Compound, Symmetry, System, Functional, Remark, Result
Cs2 Ga1 Sb2 (110) surface, Pnma, -, r2SCAN+rVV10, -, surface formation energy 0.34 J/m^2
B3 Bi1 N3 Sb1, P3, -, HSE06, -, calculated smallest valence-to-conduction band separation at the same k-point 1.26 eV
CdIn2Sn, P4/mmm, -, "r2SCAN, from the Fermi surface", -, mean free-carrier plasma frequency ωpl 9.31 eV
La6 O26 Sr21, Fm-3m, -, r²SCAN, "only rough, in a semimetal", "principal plasma energy ratio ħω_p,mid/ħω_p,max 1"
Al1 Be2 Pt1, Fm-3m, -, r²SCAN, -, calculated density 8.88 g/cc; decomposition energy (negative if stable) 238 meV atom⁻¹; E_coh per atom 4.69 eV/atom; DOS(EF) 0.21 per eV per atom
As3 Sb1 Sn2 (110) surface, I4/mmm, -, r2SCAN+rVV10, -, surface formation energy 0.54 J/m^2
Mg3 N4 Si1 Sr1, P4_2/m, -, r2SCANh, -, enthalpy of formation -1.17 eV/atom
Be3P2 (beryllium phosphide), P2_13, carriers: electrons, "a model fitted to full electron-phonon transport (PBEsol, on bands fitted to HSE06's)", -, "peak directionally averaged thermoelectric power factor for electrons, predicted by a model fit to full matrix elements 24 μW/(cm K²)"
NiGe2SiO7, P1, temperature: 300, r2SCAN+U, -, four-phonon scattering fraction for heat-carrying modes at 300 K from the Boltzmann transport equation with r2SCAN+U 3.3 %; mean free path at which the normalized cumulative κph reaches 0.5 at 300 K in r²SCAN+U BTE calculations 56.8 nm
Ni1 O3 Pt1, C2/m, -, r2SCAN+U, -, calculated density 8.67 g/cc; decomposition energy (negative if stable) 85 meV atom⁻¹
Ga1 Ge1 N3 Zn1, P2_1, temperature: 300, HSE06, -, HSE06 lattice thermal conductivity κ_lat in the c direction at 300 K from the phonon Boltzmann equation 74.48 W/mK
Cl1 Li2 O2 V1, C2/m, -, r2SCAN+U, -, magnetic moment 0.00 Bohr magnetons per atom